* SrCr$_{2}$SnO$_{6}$ (No. 146): r2SCAN+U bandgap pressure coefficient α$_{P}$ -15.2 meV/GPa, calculated band-gap deformation potential dE_g/d ln V 2.54 eV, volume scaling exponent of the magnetic moment 0.21, inverse volume compressibility 168 GPa
* CsAu(SeO$_{4}$)$_{2}$ (No. 12): r2SCAN Cs 5p orbital occupancy per atom 6.0, occupied Cs 5p band centre relative to the VBM -5.10 eV, Au 5d orbital occupancy per atom 8.8, occupied Au 5d band centre relative to the VBM -3.33 eV, Se 4p orbital occupancy per atom 1.5, occupied Se 4p band centre relative to the VBM -5.39 eV